Computed values

[r2SCAN] InGaTeSe in Pnma: shear modulus = 11 GPa, Young's modulus = 27 GPa